At the MACE-MPA-0 (machine-learned potential) level, a (0 0 1)-oriented orthorhombic Ca2Ni surface in Cmcm (6.0 Å thick layer) shows a surface formation energy of 0.49 J/m2.
According to HISS, a (1 0 0)-oriented monoclinic Li2MnTeO6 surface in C2 (7.1 Å thick layer) has an ionisation energy of 8.98 eV.
At the r²SCAN+SOC level, a Pt_Ga (q = 0) center (site 2 of 2) in tetragonal MgPt12Ga3 in P4/mmm (pure-element reservoirs, 32-atom supercell) (remark: doubtful: it includes the strain energy of another functional's geometry) shows an energy of formation of 2.03 eV.
According to DFT-PBEsol, orthorhombic MgHgZnTe3 in Imm2 has a mean atomic volume of 31.9 A^3/atom.
According to BEEF-vdW, a (0 1 0)-oriented orthorhombic ZnGaSnSb3 surface in Imm2 (8.9 Å thick layer) has an electron affinity (EA) of 4.52 eV.
According to DFT-r2SCAN, orthorhombic CdZn3Se3Te in Imm2 has a formation energy per atom of -0.73 eV/atom.
At the DFT (LDA) level, orthorhombic TiV3S8 in Immm (remark: doubtful: it includes the strain energy of another functional's geometry) shows an alloy formation enthalpy from the P42/mnm parent compounds TiS2 and VS2 of 10.23 meV/atom.
According to DFT-r2SCAN, a Vac_V (q = 0) center (6-fold site) in rhombohedral V9W4 in R-3m (52-atom supercell) has a mean density of states in a window of roughly ±0.4 eV centred on E_F of 0.840 states/eV per atom.
At the HISS level, a Ti_Bi center in tetragonal AgBiSTe in P4/nmm (site fraction 1/8) shows a net spin magnetic moment per cell of 0.992 Bohr magnetons and a largest on-site spin moment of 0.919 Bohr magnetons.
At the r²SCAN+D3(BJ)-ATM level, a (10-10)-oriented hexagonal beryllium nitride surface (9.8 Å thick layer) shows an electron affinity (EA) of 1.89 eV.
According to DFT-HSE06, a V_Ge (q = 0) center (12-fold site) in trigonal Hf10Ge7 in P-31m (34-atom host supercell, Ge-rich regime) (remark: doubtful: it includes the strain energy of another functional's geometry) has an energy of formation of 4.28 eV.
According to DFT-r2SCAN, Ni substituting for Au in Au in Im-3m (3.12% Ni) has a unit-cell parameter a of 3.266 Å, a ⟨d_NN⟩ (dopant site, 8-fold coordination) of 2.720 Å and a per-atom volume change ΔV/V_0 of -0.772 %.
According to PET-MAD-S 1.6 (machine-learned potential), orthorhombic La4SbSeS2 in Pmmm has a mean atomic volume of 28.5 A^3/atom.
According to BEEF-vdW, a V_Te (q = 0) center (site 1 of 4) in trigonal Hf3TiSe4Te4 in P3m1 (36-atom supercell) has a mean density of states in a window of roughly ±0.4 eV centred on E_F of 0.403 states/eV per atom.
At the DFT-r2SCAN level, the (100) surface of Cu2GeSTe2 in Imm2 (6.2 Å film) shows a nearest-neighbor distance averaged over all atoms of 2.340 Å, a film thickness (nucleus to nucleus) of 4.528 Å and a minimum atomic pair distance r_min of 2.212 Å.
At the DFT-r2SCAN level, a V_N (q = 0) center (next to 4 Sc and 2 Ti) in orthorhombic Sc3TiN4 in Cmmm (32-atom supercell) shows a mean outward displacement of first-shell atoms from the defect site of 0.089 Å and a largest displacement of a host atom of 0.137 Å.
At the DFT-PBEsol level, a V_Ta (q = 0) center in tetragonal TaMo4 in I4/mmm (25-atom supercell) shows a mean density of states in a window of roughly ±0.4 eV centred on E_F of 0.653 states/eV per atom.
At the DFT-r2SCAN level, a V_In (q = 0) center in tetragonal MgCuIn4 in I4/mcm (24-atom supercell) shows a mean outward displacement of first-shell atoms from the defect site of -0.041 Å and a largest displacement of a host atom of 0.443 Å.
At the MS-PBEl level, a (1 0 0)-oriented CrB-type LaGa surface in Cmcm (6.7 Å thick layer) shows a mean density of states in a window of roughly ±0.2 eV centred on E_F of 1.228 states/eV per atom.
According to DFT-HSE06, a (0 0 1)-oriented orthorhombic Ba2PbF6 surface in Immm (6.4 Å thick layer) has a calculated E_g^dir of 6.186 eV.
At the DFT-HSE06 level, Al substituting for Sn in SnWO5 in C2 (1 in 4) (remark: doubtful) shows a calculated largest spacing between adjacent energy levels near the Fermi level of 2.042 eV.
According to GW (G0W0 from PBEsol), monoclinic Ba4Zn3CdO4S4 in Cm has a calculated E_g of 3.37 eV.
According to EAM (force field), a (1 1 0)-oriented orthorhombic Ti3Mo surface in Imma (9.0 Å thick layer) (remark: doubtful) has a surface formation energy of 1.52 J/m2.
According to PET-OMat-S (machine-learned potential), a neutral Ta vacancy in TiTa2Mo5 in I4/mmm (32-atom cell, from the pure elements) has an energy of formation of 4.28 eV.